{"compound": "Tl substituting for Ge or Si at the Ge/Si(110) heterointerface", "system": "areal density 1.59 × 10¹⁴ cm⁻²", "method": "r2SCAN", "segregation energy (from the interior of Si) [eV]": -0.31, "segregation energy (from the interior of Ge) [eV]": 0.04, "partition energy (inside Ge less inside Si) [eV]": -0.35}
{"compound": "C incorporated on Ge or Si sites at the boundary between the Si₀.₅Ge₀.₅ layer and the underlying Si(111)", "system": "areal density 1.95 × 10¹⁴ cm⁻²", "method": "HSE06", "remark": "the alloy is an ordered stand-in", "segregation energy (from the interior of Si) [eV]": -0.09, "segregation energy (from the interior of Si0.5Ge0.5) [eV]": -0.12, "partition energy (inside Si0.5Ge0.5 less inside Si) [eV]": 0.03, "shift of the band offsets (Si0.5Ge0.5 less Si) [eV]": -0.08}
{"compound": "N in place of Si at the interface of C49-TiSi2(131) on Si(111)", "system": "0.65×10¹⁴ per cm²", "method": "r2SCAN", "remark": "another sort of site lies lower; a nearly equal site gives another shift; the reference site may not be converged; an idealized interface; this method failed its lab check", "segregation energy (from the interior of Si) [eV]": -1.72, "segregation energy (from the interior of C49-TiSi2) [eV]": -1.49}
{"compound": "interfacial bismuth impurity on silicon lattice sites, PtSi(110) on Si(111)", "system": "areal density 1.3 × 10¹⁴ cm⁻²", "method": "r2SCAN", "remark": "an idealized interface; this method failed its lab check", "segregation energy (from the interior of Si) [eV]": -1.46, "segregation energy (from the interior of PtSi) [eV]": -2.07, "partition energy (inside PtSi less inside Si) [eV]": 0.61, "shift of the electron barrier (doped less clean) [eV]": -0.03}
{"compound": "Sn substituting for Ge at the Al(001)/Ge(001) interface", "system": "areal density 1.55 × 10¹⁴ cm⁻²", "method": "r2SCAN", "remark": "an idealized interface; this method failed its lab check", "segregation energy (from the interior of Ge) [eV]": -0.20, "shift of the electron barrier (doped less clean) [eV]": -0.01}
{"compound": "Bi replacing As at the interface between Al₀.₂₅Ga₀.₇₅As and the GaAs(001) substrate", "system": "areal density 1.56 × 10¹⁴ cm⁻²", "method": "HSE06", "segregation energy (from the interior of GaAs) [eV]": 0.00, "segregation energy (from the interior of Al0.25Ga0.75As) [eV]": -0.08, "partition energy (inside Al0.25Ga0.75As less inside GaAs) [eV]": 0.08, "shift of the band offsets (Al0.25Ga0.75As less GaAs) [eV]": 0.00}
{"compound": "Pt substituting for Au at the Au(001)/InP(001) interface", "system": "areal density 1.43 × 10¹⁴ cm⁻²", "method": "HSE06", "remark": "an idealized interface; the same calculation in r2SCAN failed its lab check on Si and Ge", "segregation energy (from the interior of Au) [eV]": -0.31, "shift of the electron barrier (doped less clean) [eV]": 0.04}
{"compound": "N in place of C at the interface of Ti3SiC2(0001) on 4H-SiC(0001)", "system": "0.76×10¹⁴ per cm²", "method": "r2SCAN", "remark": "the reference site may not be converged; an idealized interface; this method failed its lab check on Si and Ge", "segregation energy (from the interior of 4H-SiC) [eV]": -1.92, "segregation energy (from the interior of Ti3SiC2) [eV]": -0.06}
{"compound": "Ga in place of Si at the interface of CoSi2(111) on Si(111), type A", "system": "1.95×10¹⁴ per cm²", "method": "HSE06", "remark": "the contact is strongly strained; an idealized interface; the same calculation in r2SCAN failed its lab check", "segregation energy (from the interior of Si) [eV]": -0.85, "segregation energy (from the interior of CoSi2) [eV]": -0.60, "partition energy (inside CoSi2 less inside Si) [eV]": -0.25}
{"compound": "interfacial gallium impurity on silicon lattice sites, TiSi(111) on Si(001)", "system": "areal density 1.12 × 10¹⁴ cm⁻²", "method": "HSE06", "remark": "the reference site may not be converged; an idealized interface; the same calculation in r2SCAN failed its lab check", "segregation energy (from the interior of Si) [eV]": -1.13, "segregation energy (from the interior of TiSi) [eV]": -0.77, "partition energy (inside TiSi less inside Si) [eV]": -0.36}
{"compound": "Al in place of Si at the interface of MoSi2(110) on Si(111)", "system": "0.49×10¹⁴ per cm²", "method": "r2SCAN", "remark": "the contact is strongly strained; an idealized interface; this method failed its lab check", "segregation energy (from the interior of Si) [eV]": -1.03, "segregation energy (from the interior of MoSi2) [eV]": -0.15}
{"compound": "Bi substituting for Ge or Si at the Ge/Si(001) heterointerface", "system": "areal density 1.69 × 10¹⁴ cm⁻²", "method": "r2SCAN", "segregation energy (from the interior of Si) [eV]": 0.02, "segregation energy (from the interior of Ge) [eV]": -0.09, "partition energy (inside Ge less inside Si) [eV]": 0.11}